Calculated properties

WC predicts that a two-dimensional structure of VSn₄Se₁₀ [C2/m] (layer number N = 1) has a magnetic moment per atom of 0.06 μB per atom.